First-principles data

DFT-PBE run on fcc tin finished: density of states within about 0.2 eV of the Fermi energy = 0.539 states/eV per atom, mean carrier speed at the Fermi energy = 14.59 10⁵ m/s, Hill-averaged shear modulus GH = 5.13 GPa, Hill-averaged Young's modulus = 14.87 GPa, elastic modulus C11 = 48.50 GPa, elastic modulus C12 = 47.73 GPa; vs experiment: Sn (I41/amd): shear modulus 18.4 GPa (cast); Sn (β, I41/amd): Young's modulus 50 GPa (298 K)